Computed values

- amorphous InZnO_x (In/Zn = 1/3), O atom (bonded to 4 Zn at 1.93 to 2.04 Å), defect-free, quenched sample 2: r2SCAN with semicore states (remark: such values missed their lab check; a learned potential made the glass) ¹⁷O C_Q -1.99 MHz
- clean Si(001)-2×1, with one Sb atom in the nearest like top site that isn't bonded to the site, reaction SiH4(g) → SiH3* + H* (dissociative adsorption) at the two atoms of one dimer (bare Si and bare Si), 2.36 nm² cell: r2SCAN+rVV10 zero-point energy correction to the activation energy from the adsorbed state -0.02 eV, ZPE correction to the transition state energy, referenced to the separated reactants 0.02 eV, ZPE correction to the adsorption energy of the unreacted adsorbed state 0.04 eV, ZPE contribution to the overall reaction energy, from the separated reactants to the product 0.06 eV